Calculated properties

[r²SCAN+rVV10] α-cristobalite SiO2(101) with 4.9 single silanols per nm², band of the bend of OH bonded to La (one mode per cell) at the reacting site before the step La-O-H* + Hf(NMe2)4 → La-O-Hf(NMe2)3* + HNMe2 (earlier: LaCp3 binds at O-H and loses Cp as CpH, then H2O replaces the grafted group's Cp with OH, releasing CpH (twice)), 1.6 nm² cell (remark: not checked against measurements; other bonds also changed, which the equation doesn't show; less sure, as it couples to atoms that were held): infrared intensity (per cell, field normal to the surface) = 7.4 km/mol